Simulation summary

We ran r2SCAN with independent particles and HSE06's gap, where absorption reaches 1 per μm on CuSbTeSe in P2₁/m (remark: by direct transitions alone, 0.23 eV above the indirect gap) and found that its optical absorption edge taken at α = 1 μm⁻¹ is 1.17 eV.
We ran HSE on PdPtF₆ in R3̄ and found that its theoretical energy band gap is 3.16 eV.
When Sc₂TaB₆ in P6/mmm (spin-orbit: if heavy) is calculated with the Boltzmann equation for a metal (r2SCAN, scaled by Ziman's formula, with PBEsol's spin-orbit correction), the phonon contribution to the resistivity at 77 K from Ziman's formula with the r2SCAN functional and any spin-orbit coupling (SOC) correction is 0.55 uOhm cm.
When Sc₄Tc₃Ni in Im3̄m (spin-orbit: if heavy) is calculated with r²SCAN, the logarithmic average phonon frequency ω_log in r2SCAN, including any spin-orbit correction is 10.6 meV, the r2SCAN London penetration depth λL in the clean limit, including any SOC correction is 49 nm, the clean-limit coherence length (r2SCAN, with any SOC correction) is 16 nm, the relative width of the superconducting gap distribution on the Fermi surface in r2SCAN, with any spin-orbit coupling correction is 79 %, the electron–phonon coupling constant times mean square phonon energy (r2SCAN, including any spin–orbit correction) is 250 meV² and the Jd (clean limit) is 258 MA/cm².
We ran HSE on Sc₂B₄O₉ in C2 and found that its theoretical smallest valence-to-conduction band separation at the same k-point is 6.18 eV.
When CdGa₄ON₄ in R3m is calculated with r2SCANh, the net magnetic moment μ is 0.00 μB/atom.
We ran HSE on MoTeSe in P6₃mc and found that its minimum vertical separation between the two lowest conduction bands near the CBM (HSE06, up to 5 eV) is 0.49 eV and its limited density-of-states mass md for electrons with the HSE06 hybrid functional is 1.52 m_0.
We ran r²SCAN on LiMgBi in Cmmm and found that its ρ_calc is 4.40 g/cc, its formation energy with respect to competing phases is 238 meV per atom and its cohesive energy is 2.16 eV atom⁻¹.